Calculations on an In atom (bonded to 5 O at 2.04 to 2.17 Å) (the higher in coupling of 2 such) in amorphous In-Zn oxide (In:Zn = 2:1) (defect-free, quenched sample 6) with r2SCAN (remark: such values missed their lab check, which had only other elements; a learned potential made the glass) yield a ¹¹⁵In NMR quadrupolar coupling parameter C_Q of 118 MHz and an EFG asymmetry parameter η of 0.40.
With HSEsol, we obtain for La on Hf's site next to Y on Hf's site in HfSiO4 in I41/amd (in its lowest form at each charge) (remark: not checked against measurements) a charge-state transition level (1+/0) referenced to the VBM of 0.23 eV, a d(ET − EV)/dp, +1/0 level of -2 meV/GPa and a linear pressure coefficient of E_CBM − ε(+1/0) of 25 meV/GPa.
Calculations on a Zn atom (bonded to 4 O; to 5 O without the defect; 3.75 Å from the defect) at interstitial H (charge -1; as a hydroxyl; nearest metals Zn at 2.6 Å, Zn at 2.7 Å, Zn at 2.9 Å, Ga at 3.0 Å and In at 3.2 Å) in In-Ga-Zn oxide (amorphous, 1:3:6 metal atomic ratio) with HSE06 on r2SCAN geometries (remark: such values missed their lab check; a learned potential made the glass; it may ionize in a larger cell; metals trap two of the electrons, and in HSE06 such forms are almost never as stable as charge +1) yield a ⁶⁷Zn NMR quadrupolar coupling parameter C_Q of 16.5 MHz.
With B2GP-PLYP-D3(BJ)//ωB97X-D3(BJ), we obtain for the gas-phase fragmentation GeF(hmds) → GeF + hmds (hmds: bis(trimethylsilyl)amido) (remark: not checked against measurements) a bond dissociation energy D_0 of 4.21 eV.
Calculations on a tungsten substitutional on hafnium next to a carbon substitutional on oxygen in monoclinic HfO2 in P2_1/c (charge -2, spin 1, on the O site with 4 Hf at a mean 2.20 Å, about C1 symmetry, nucleus: W with 1 C at 2.04 Å and 6 O at 2.07 to 2.23 Å, part of the defect and with the most spin) with PBEsol on HSE06 geometries (remark: transition-metal guests' couplings missed their lab check; much of the isotropic part may be the PAW potential's error; the PAW potential made test molecules' isotropic parts too large; the orbital term is left out, and may be large; the isotropic part lacks core polarization) yield an A_iso(¹⁸³W) of -92.2 MHz.
With rev-vdW-DF2, we obtain for the band of the symmetric Ge-H stretch of GeH3 bonded to Si (mixed with the symmetric Ge-H stretch of GeH3 bonded to Ge; one mode per cell) at the reacting site after the step Ge2H6(g) → GeH3* + GeH3* (at two bonded surface atoms (bare Si and bare Ge)) on otherwise H-covered Si(110) (1.3 nm² cell) (remark: not checked against measurements; the product may have lower forms) an infrared band strength per cell for out-of-plane polarisation of 2.8 km/mol.
Calculations on the gas-phase abstraction SiH(CH3)3 + CF3 → Si(CH3)3 + CHF3 with PW6B95-D3(BJ)//ωB97X-D3(BJ) yield a molar reaction enthalpy ΔrH at T = 298 K of -46.7 kJ mol⁻¹.
With r2SCAN+rVV10 on rev-vdW-DF2 geometries, we obtain for an ordered monolayer of the thiol C6H5F9S (R-SH → RS* + ½ H2, R = 1H,1H,2H,2H-perfluorohexyl) on bare Al(111) (3.63 molecules per nm², 1 per cell) (remark: not checked against measurements; a thicker slab binds a little more weakly) a grafting energy per molecule from the vapour onto the ungrafted surface (favourable when negative) of -1.75 eV.
With transition-state theory with Eckart tunneling on CCSD(T)//ωB97X-D3(BJ), we obtain for the gas-phase protolysis SnCl2 + PH3 → Sn(PH2)Cl + HCl (remark: the same calculation in ωB97M-V missed its lab check on rates; its basis overbinds saddles with such heavy atoms, so the barrier is probably too low) a common logarithm of the high-pressure limiting rate coefficient in cm³ molecule⁻¹ s⁻¹ at 100 °C of -25.5, a common logarithm of the high-pressure limiting rate coefficient in cm³ molecule⁻¹ s⁻¹ at 200 °C of -22.9, a common logarithm of the high-pressure limiting rate coefficient in cm³ molecule⁻¹ s⁻¹ at 300 °C of -21.1 and a common logarithm of the high-pressure limiting rate coefficient in cm³ molecule⁻¹ s⁻¹ at 400 °C of -19.8.
With transition-state theory with Eckart tunneling on ωB97M-V//ωB97X-D3(BJ), we obtain for the gas-phase reaction Si(CH3)3(OCH3) + SiCl(OSiH3)3 → SiCl(CH3)3 + Si(OCH3)(OSiH3)3 (second reactant: a molecular model of a chloride; surface modeled: silica) (remark: not checked against measurements; part of the path wasn't followed, so the barrier may be higher; a lower saddle may exist) a common logarithm of the high-pressure limiting rate coefficient in cm³ molecule⁻¹ s⁻¹ at 100 °C of -30.7, a common logarithm of the high-pressure limiting rate coefficient in cm³ molecule⁻¹ s⁻¹ at 200 °C of -27.8, a common logarithm of the high-pressure limiting rate coefficient in cm³ molecule⁻¹ s⁻¹ at 300 °C of -25.8 and a common logarithm of the high-pressure limiting rate coefficient in cm³ molecule⁻¹ s⁻¹ at 400 °C of -24.4.
With r2SCAN, we obtain for C on N's site next to Mg on B's site in h-BN in P63/mmc (at the measured lattice, charge 0) (remark: such values missed their lab check, which had only other elements) an initial-state ΔBE(B 1s) vs. defect-free crystal (single atom at r = 2.1 Å from defect center) of -0.55 eV, an initial-state ΔBE(B 1s) vs. defect-free crystal (single atom at r = 2.2 Å from defect center) of -0.66 eV, an initial-state ΔEB(B 1s), defective minus perfect crystal, for a single atom 2.7 Å from the defect centre (lower signed value of 2 site types there) of -0.83 eV, an initial-state chemical shift of the boron 1s binding energy, referenced to the perfect lattice, for the atom with the higher value of 2 distinct kinds lying 2.7 Å from the centre of the defect of -0.75 eV, an initial-state ΔEB(B 1s), defective minus perfect crystal, for a single atom 3.0 Å from the defect centre (lower signed value of 2 site types there) of -0.55 eV and an initial-state chemical shift of the boron 1s binding energy, referenced to the perfect lattice, for the atom with the higher value of 2 distinct kinds lying 3.0 Å from the centre of the defect of -0.39 eV.
With r2SCAN, we obtain for S on the Si site at the coincidence interface between tetragonal MoSi2(110) and Ti-terminated TiN(111) (interfacial solute density of one atom per 0.71 nm², 4:9 surface cells in coincidence at 0.1°, TiN side strained by 0.9% and 0.6%) (remark: not checked against measurements; an idealized interface, with no sites tried inside the TiN; the conductor would break within itself first) a segregation energy at the TiN fracture surface relative to substitutional solute in bulk MoSi2 (negative if favourable) of -4.25 eV.
With ωB97M-V/C-PCM//B3LYP-D4, we obtain for the aqueous cleavage of the Si-Si bond of SiF3-Si(SiH3)2GeH3 (a cluster model of SiGe) by water (3 further explicit waters, in pure water, associative path) (remark: this method missed its lab check; the change with temperature is unreliable) a log₁₀(k_TST/s⁻¹) per bond (pure H₂O, 80 °C) of -1.2 and a log₁₀(k_TST/s⁻¹) per bond (pure H₂O, 160 °C) of -0.1.
With HSE06, we obtain for the F-decorated O vacancy close to the interface of Si4O5N2 on Si(001) (4.7 Å from interface 1 on the amorphous Si4O5N2 side) (remark: one site in one model; its depth differs with its charge) a net spin moment, q = 0 of 1 μ_B, a d(F–Si), shortest bond of the F atom, q = 0 of 1.581 Å, an IAO charge of the F atom, charge state 0 of -0.54 e and a Hirshfeld spin on the main spin-bearing atom, Si, q = 0 of 0.67 μ_B.
Calculations on an O atom (of a hydroxyl; neighbours Zn at 1.99 Å (which has 4 O), Zn at 1.99 Å (3 O), Zn at 2.25 Å (4 O); H at 0.993 Å; 0.99 Å from the defect) at an O vacancy holding two H (charge +2; as one H on metal and a hydroxyl; the missing O was bonded to 4 Zn; nearest metals Zn at 1.9 Å, Zn at 1.9 Å, Zn at 2.1 Å, Zn at 3.2 Å and Zn at 3.4 Å) in amorphous In-Zn oxide (In:Zn = 1:3) with LAK ΔSCF on r2SCAN geometries (remark: a learned potential made the glass; without the cell's charged background, about 0.2 eV higher per unit of positive charge) yield an O 1s core-level binding energy shift relative to the O average in the defect-free film of 2.13 eV.
With r2SCAN with HSE06 band edges, we obtain for a bismuth substitutional on aluminum in AlGa7As8 in F-43m (ordered alloy, at the chemical-potential limit that minimizes the defect formation energy, μ_Bi = 0 eV and μ_Al = -1.2 eV referenced to the elements) (remark: not checked against measurements) an E_f(q = +2, EF = E_VBM) of 0.68 eV, an E_f(q = +1, EF = E_VBM) of 0.98 eV, an E_f(q = 0, EF = E_VBM) of 1.85 eV and a midgap formation energy of 1.72 eV.
Calculations on Cl on O's site in amorphous In-Ga-Zn oxide (In:Ga:Zn = 2:3:1) (at an O site originally bonded to Ga at 1.88 Å, Ga at 2.02 Å, Zn at 2.12 Å, In at 2.22 Å) with DD-PBE0 (remark: a learned potential made the glass; not checked against measurements; one site in one model; includes a lasting rearrangement of the glass) yield a reaction energy ΔE for V_O (charge 0) + ½Cl2 → filled site (charge +1) with EF at the conduction band minimum (negative if favourable) of -1.57 eV and a reaction energy ΔE for V_O (charge +2) + ½Cl2 → filled site (charge +1) with EF at the conduction band minimum (negative if favourable) of -1.92 eV.
Calculations on interstitial hydrogen in amorphous indium gallium zinc oxide (In:Ga:Zn = 3:1:2) (N = 168 atoms, sample 7) with HSE06 + transition-state theory with r2SCAN prefactors (remark: a learned potential made the glass; the activation energy is too high, to judge by measurements) yield a base-10 logarithm of the diffusivity prefactor D0 in cm²/s in the +1 charge state, 100–400 °C of -0.7.
With r2SCAN+rVV10, we obtain for a C atom (in C6H18N3Ti; bonded to 3 H and N; one of 6 alike) of the adsorbed product of the step Ti(NMe2)4 → Ti(NMe2)3* + NMe2* on bare (111)-oriented palladium surface (θ = 0.95 nm⁻²) (remark: the product may have lower forms) a smallest bond length d(C–H) of 1.09 Å, a longest C–H bond of 1.10 Å, a bonded C–N distance of 1.46 Å and a vertical distance above the highest heavy atom of the adsorbate-free surface of 3.0 Å.
With rev-vdW-DF2, we obtain for Al(CH3CH(CH2)CH3)2(N(CH3)2) adsorbed on Al-terminated D023-ZrAl3(110) (remark: some starts fell apart, so it may be short-lived) a ZPE change on adsorption of 0.01 eV, a q_Bader(ads) of -0.62 e, an adsorbate-induced work function change, one adsorbate per 2.45 nm² of -0.24 eV and a highest harmonic vibrational frequency of the adsorbate of 3006 cm-1.
With PBEsol ΔSCF on r2SCAN+rVV10 geometries, we obtain for a surface O atom (bonded to H, and to S of the adsorbate; accepting an H bond from O, donating an H bond to O; 0.7 Å above the adsorbate-free surface's top heavy atom) beside reacted atomic S (turned into HOS (with OH from the slab, on Si)) on (0001) surface of α-quartz (SiO2) with 9.7 geminal silanol groups per nm² (θ = 0.70 nm⁻²) (remark: its lab check passed, but had no case like this; other products may be lower) an EB(O 1s) (adsorbate-free surface E_vac = 0, calibrated to one experimental line) of 538.57 eV and an O 1s core-level shift with respect to the substrate line of 0.60 eV.
Calculations on interstitial B in the subsurface of Si/Ti-terminated Ti5Si3(0001) (B: 2.1 at./nm², strongest-binding site 2.15–4.3 Å deep) with rev-vdW-DF2 yield a perpendicular height of boron measured from the outermost atoms of the clean surface of -3.84 Å, a distance between B and the closest Ti atom of 2.22 Å and a Bader charge on B of -1.61 e.
Calculations on an O atom (bonded to 2 In and 1 Ga; 3.69 Å from the defect) at interstitial H (charge -1; as a hydroxyl; nearest metals Ga at 2.3 Å, Ga at 2.5 Å, Ga at 2.5 Å, Ga at 2.6 Å and In at 3.0 Å) in amorphous In-Ga oxide (In:Ga = 1:2) with LAK on r2SCAN geometries (remark: such values missed their lab check; a learned potential made the glass; metals trap two of the electrons, and in HSE06 such forms are almost never as stable as charge +1; includes a lasting rearrangement of the glass) yield a ¹⁷O C_Q of 4.66 MHz.
With HSE06 ΔSCF on r2SCAN+rVV10 geometries, we obtain for a C atom (in a molecule with no bond to the surface; bonded to 2 H, N and C; one of 8 alike) of intact adsorbed Hf(NEt2)4 on hydroxylated α-Al2O3(0001), with 15.3 bridging OH per nm² (coverage 0.73 per nm²) (remark: its lab check passed, but had no case like this) an EB(C 1s) (adsorbate-free surface E_vac = 0, calibrated to one experimental line) of 289.97 eV.
Calculations on a tungsten substitutional on hafnium next to a magnesium substitutional on hafnium in ZrHfO4 in Pc (polar orthorhombic phase, alternating Hf/Zr (001) layers, charge state 0) with r2SCAN (remark: such values missed their lab check) yield an initial-state chemical shift of the oxygen 1s binding energy, referenced to the perfect lattice, for the atom with the higher value of 2 distinct kinds lying 3.9 Å from the centre of the defect of 0.22 eV and an initial-state ΔBE(O 1s) vs. defect-free crystal (single atom at r = 4.1 Å from defect center) of -0.39 eV.
Calculations on the reaction Si3H8* → SiH3SiHSiH3* + H* on Si-terminated tetragonal WSi2(112) precovered with 4.0 N(CH3)2 per nm² (1.24 nm² surface supercell) with optB88-vdW//rev-vdW-DF2 (remark: not checked against measurements) yield a ΔE of reaction with adsorbates at infinite separation of -0.29 eV.
With RPBE//rev-vdW-DF2, we obtain for Ni(Me-amd)2 adsorbed on Al-terminated NiAl(100) (Me-amd: N,N'-dimethylacetamidinate) (remark: the same calculation in rev-vdW-DF2 missed its lab check; some starts fell apart, so it may be short-lived) a ΔE_ads (negative for stable adsorption) of -3.64 eV and a formation energy taking Ni(s), CH4(g), NH3(g) and H2(g) as the reference states of 8.45 eV.
Calculations on the elementary step CH3C(CH)(CH3)NH2* + * → CH3C(C)(CH3)NH2* + H* on W(110) with rev-vdW-DF2 yield a length of the breaking C-H bond in the transition state of 1.63 Å, a magnitude of the imaginary frequency at the transition state in the rigid-slab approximation of 822 cm-1, a net Bader charge of the adsorbate at the transition state of -0.97 e and a ZPE correction to the forward barrier of -0.11 eV.
Calculations on the band of the O-H stretch of hydrogen-bonded OH bonded to Ti (the lower in wavenumber of 2 such; 2 modes per cell) on anatase TiO2(001) covered with terminal (on-top) OH at 4.7 per nm² (1.3 nm² supercell) with r2SCAN+rVV10 (remark: such values missed their lab check in r2SCAN+rVV10; the real surface's full reconstruction is left out; rough for a hydrogen-bonded group) yield an anharmonicity-corrected wavenumber (Morse model) of 2605 cm-1.
Calculations on the gas-phase dissociative electron attachment e⁻ + Pt(vtms)(CO)2 → Pt(vtms)(CO)⁻ + CO (vtms: vinyltrimethylsilane) with PBE0-D3(BJ)//ωB97X-D3(BJ) (remark: not checked against measurements) yield a thermodynamic threshold energy at 0 K of 0.50 eV.
Calculations on O solute atom at an S lattice site near the I2 SF on (0001) of CdS in P6_3mc (net charge 0 e) with r2SCAN (remark: not checked against measurements) yield an E_seg at the site nearest the fault plane, negative for binding of 0.028 eV, a minimum segregation energy among sites near the fault, negative if attractive of 0.001 eV and a change in fault energy per 1% of sites, estimated for a dilute random solid solution of 0.2 mJ/m².
Calculations on Sc/P co-substituted Pca2₁ HfO2 (Sc on 3.12% of cation sites, P on 3.12% of cation sites) (cell relaxed to zero stress, single Hf30ScPO64 SQS, lowest-energy polarization inversion path found with no imposed uniformity, 32 f.u.) with r2SCAN+rVV10 (remark: not checked against measurements) yield a polarization switching barrier of 46.2 meV per formula unit.